Calculated properties

disodium trisilicate (Na2Si3O7) (C2/c, no. 15)
functional: r2SCAN meta-GGA
EFG Vzz (Na): 1.20 ×10²¹ V/m²
(Vxx − Vyy)/Vzz at the Na site: 0.44
magnitude of the Na quadrupole coupling constant: 3.02 MHz
maximum sodium nuclear quadrupole resonance (NQR) frequency: 1.56 MHz

TlInSn2Br6 (R3, no. 146)
functional: r2SCAN+rVV10
hole effective mass in the ab plane: 1.7 m₀
effective hole mass along the crystallographic c axis: 8.9 m₀